Simulation summary

Compound	Symmetry	System	Theory	Result	experimental value
LiNbO3-type MgSiO$_{3}$	-	-	DFT (PBEsol)	elastic-constant Debye temperature T$_{D}$ 996.2 K	MgSiO3 (phase not stated): Debye temperature = 710 K
ZrTiMoSi$_{6}$	P2, monoclinic	sodium substitutional on zirconium (Na$_\text{Zr}$), sublattice concentration 1/4	DFT (PBEsol)	substitution energy 4.20 eV	-